Simulation summary

According to DFT (PBEsol), W2Pt3Au3 in P4mm has a mean density of states in a window of roughly ±0.4 eV centred on E_F of 1.406 states/eV per atom.

At the DFT (PBE) level, a MoW2Si6(110) slab in Fmmm (5.9 Å thin film) shows an electron work function of 4.7 eV.

According to DFT (PBEsol), a NiCoSi4(11-20) slab in R-3m (5.7 Å thin film) has a mean nearest-neighbour (NN) spacing of 2.291 Å, a film thickness (nucleus to nucleus) of 3.828 Å and a closest atom–atom distance of 2.274 Å.

According to RPBE, luzonite-type Ga3InP4 has a formation energy referenced to the F-43m phases of InP and GaP of 17.77 meV per atom.

According to PET-MAD-S 1.6 (machine-learned potential), a neutral Pd-on-Al antisite in Li2PdAl in F-43m (32-atom cell, from the pure elements) has a formation enthalpy of 0.5 eV.

According to PET-OMat-S (machine-learned potential), Ni3Co3Sb2 in P4mm has a stiffness matrix element C44 of 97.91 GPa.

According to DFT (PBE), a neutral vacant N site (VN) (site 3 of 8) in GeSi5N8 in Pm (42-site supercell, all Δμ = 0 relative to the elemental phases) has a formation enthalpy of 5.1 eV.

According to DFT-LDA, an ultrathin sheet of Mo3S4Se2 in Cm (thickness 1 layer) has an electron affinity of 4.0 eV.

At the r2SCAN meta-GGA level, CSi9 in I-4m2 shows a mean density of states in a window of roughly ±0.4 eV centred on E_F of 0.040 states/eV per atom.

At the SevenNet-0 (machine-learned potential) level, Ca substituting for Y in Ba2YRuO6 in Fm-3m (1 in 4) shows a ΔE_sub of 2.3 eV.

According to rigid-ion Morse (force field), SnSi2GeO8 in P-1 has a polycrystalline shear modulus in the Voigt-Reuss-Hill approximation of 137.9 GPa, a Young's modulus (Voigt–Reuss–Hill average) of 354.3 GPa, a highest Γ-point phonon frequency of the simulation cell of 971.2 1/cm, a formation energy referenced to the C2/m phases of SnGe3O8 and SnSi3O8 of 5.589 meV per atom, a polycrystalline Poisson's ratio ν (Hill average) of 0.284 and a polycrystalline longitudinal sound velocity of 9.126 km s⁻¹.

According to PET-OMAD-S (machine-learned potential), β-Ge3N4 in P63/m has a formation energy of -0.2 eV atom⁻¹. As measured, Ge3N4 (phase not stated) has a formation enthalpy of -65.3 kJ/mol (298 K).

According to DFT (PBEsol), Te substituting for S in a sheet of InS (1 in 18) has an a-axis length of 3.865 Å, a thickness d from the bottommost to the topmost atom of 5.628 Å, a ⟨d⟩ from the doped site to its 3 NNs of 2.797 Å and a ΔA_atom/A_atom of 1.126 %.

At the r2SCAN meta-GGA level, Pb3SSe2 in Immm shows an a-axis length of 4.318 Å, a b-axis length of 6.117 Å, a c-axis lattice parameter of 12.96 Å, a volumetric mass density of 7.873 g cm⁻³, a mean nearest-neighbour (NN) spacing of 3.029 Å and a closest atom–atom distance of 2.998 Å.

At the WC level, a neutral Sn vacancy (site 2 of 2) in LiSbSn2O6 in R3 (30-atom cell) shows a calculated largest gap near E_F of 0.564 eV and a calculated HOMO-LUMO energy gap ΔE_HL of 0.564 eV.

According to PET-OMat-S (machine-learned potential), the (100) surface of Ti2Co4AgAl in Cmmm (6.0 Å film) has a surface formation energy of 2.1 J/m2.